Simulation summary

La4Bi2O9 (P1), (1-12) surface by r²SCAN → surface energy 0.55 J/m2
YBi12O20 (I23), (110) surface by r²SCAN → surface energy 0.39 J/m2
Hf2Mn (Fd-3m) by r²SCAN → energy of formation -0.06 eV/atom
HgCd2SeS2 (Imm2) by r2SCAN+rVV10 → volume 26.3 Å³/atom
S2I2O11 (iodyl disulfate) (P2_1/c) by r2SCAN+rVV10 → volume 13.6 Å³/atom
orthorhombic germanium(II) selenide by vdW-DF-cx → net moment 0.00 μB/atom
SrCaYRuO6 (Pc) by r²SCAN → density 5.20 g/cm³, energy above competing phases 17 meV/atom, cohesive energy 5.86 eV/atom
Y3WO7 (Cmcm), (011) surface by r2SCAN+U → adsorption energy of H2O on a metal or metalloid ion -1.03 eV, adsorption energy of CO on a metal or metalloid ion -0.41 eV, adsorption energy of CO on a metal or metalloid ion less that of H2O 0.62 eV
MgPt4Ag (Cmmm), (131) surface by r²SCAN → adsorption energy of H by r2SCAN -0.63 eV, adsorption energy of CH3 by r2SCAN 0.49 eV, adsorption energy of H less that of CH3 by r2SCAN -1.12 eV
Sc5ZrN4 (C2/m) by r²SCAN → surface energy of the lowest termination of the easiest face 1.22 J/m², work function of the lowest termination of the easiest face 2.63 eV
AgIn2AsSe2 (I-4m2), (001) surface by r2SCAN+rVV10 → semilocal electron affinity 5.04 eV, semilocal ionisation energy 5.17 eV
Zr4CuP (P4/mcc), (001) surface by r²SCAN → surface energy 1.76 J/m2
Pt4AlGe3 (Pm) by r²SCAN → bulk modulus 165 GPa
WGeAs (C2/m) by r²SCAN → net moment 0.00 μB/atom
W2CoB2 (Immm), (121) surface, non-spin-polarized by r²SCAN → surface energy 3.57 J/m2
ScCrGe2 (Pbam) by r2SCAN+rVV10, with faces that a learned potential relaxed and DFT didn't → formation energy of a 5 nm particle, from slabs that a learned potential relaxed and DFT didn't -0.313 eV per atom